DFT results

gaseous MoO2(acac), name: (acetylacetonato)dioxomolybdenum; ωB97M-V without VV10//ωB97X-D3(BJ); net dipole moment: 7.82 D
isolated neutral Al–Se diatomic system, lowest electronic state found, positive if the Se end is positive; scalar-relativistic r2SCAN; electric dipole moment μ(r = 0.2 Å): -0.32 D; electric dipole moment μ(r = 0.25 Å): -0.14 D; electric dipole moment μ(r = 0.3 Å): -0.14 D; electric dipole moment μ(r = 0.35 Å): -1.74 D; electric dipole moment μ(r = 0.4 Å): 0.35 D; electric dipole moment μ(r = 0.45 Å): 0.49 D